First-principles data

1. Mn₂Al₄GaGe (P6̄m2, #187), periodic 1/1 multilayer: PBEsol+DMFT largest lasting magnetic moment of any d shell in the paramagnetic regime 0.921 μB, largest instantaneous d-shell moment m_inst 2.078 μB, m*/m_band 1.665
2. Zr₂Rh (I4/mmm, #139): PBEsol+DMFT largest lasting magnetic moment of any d shell in the paramagnetic regime 0.071 μB, largest instantaneous d-shell moment m_inst 1.224 μB, m*/m_band 1.047
3. BaSrFe₂Co₂P₄ (C222, #21), periodic 1/1 multilayer: PBEsol+DMFT largest lasting magnetic moment of any d shell in the paramagnetic regime 0.175 μB, largest instantaneous d-shell moment m_inst 1.711 μB, m*/m_band 1.235
4. VAg₂ (C2/m, #12): PBEsol+DMFT largest lasting magnetic moment of any d shell in the paramagnetic regime 0.721 μB, largest instantaneous d-shell moment m_inst 2.043 μB, m*/m_band 1.670